| Compound | Space group | Functional | Result |
|---|---|---|---|
| Pt3Y2Ge | R-3m | r²SCAN | Fermi-level DOS including spin-orbit effects 0.34 per eV per atom |
| La5Ga4SnSb10 | P1 | r2SCAN+rVV10 | Fermi-level DOS including spin-orbit effects 0.14 per eV per atom |
| ZrPa5 | C2/m | r²SCAN | Fermi-level DOS including spin-orbit effects 1.71 per eV per atom |
| Ta5Sn | Cmmm | r²SCAN | Fermi-level DOS including spin-orbit effects 0.56 per eV per atom |
| SnZr2Sc | Cmcm | r²SCAN | Fermi-level DOS including spin-orbit effects 0.43 per eV per atom |
| Bi2Sn2Hg | C2/m | r2SCAN+rVV10 | Fermi-level DOS including spin-orbit effects 0.45 per eV per atom |
| Zn3Au6Ca | P1 | r²SCAN | Fermi-level DOS including spin-orbit effects 0.35 per eV per atom |
| AlSi2Te6 | C2/c | r2SCAN+rVV10 | Fermi-level DOS including spin-orbit effects 0.31 per eV per atom |
| Zr2CI2 | P-3m1 | r2SCAN+rVV10 | Fermi-level DOS including spin-orbit effects 0.15 per eV per atom |
| Pd5SbSe2 | I4/mmm | r2SCAN+rVV10 | Fermi-level DOS including spin-orbit effects 0.56 per eV per atom |
| Rh9WNb2 | P4/mmm | r²SCAN | Fermi-level DOS including spin-orbit effects 0.52 per eV per atom; cohesive energy with SOC 6.10 eV per atom |
| Ta4Hf2C3P3 | C2/c | r²SCAN | Fermi-level DOS including spin-orbit effects 0.23 per eV per atom; cohesive energy with SOC 7.25 eV per atom |
| BaAu4Si | Cmcm | r²SCAN | Fermi-level DOS including spin-orbit effects 0.28 per eV per atom |
| SnCuIr2 | Fm-3m | r²SCAN | Fermi-level DOS including spin-orbit effects 0.34 per eV per atom |
| TaTi5Sb2 | P-4m2 | r²SCAN | Fermi-level DOS including spin-orbit effects 0.62 per eV per atom |
| Sn3AgPd4Sr2 | P-4m2 | r²SCAN | Fermi-level DOS including spin-orbit effects 0.46 per eV per atom |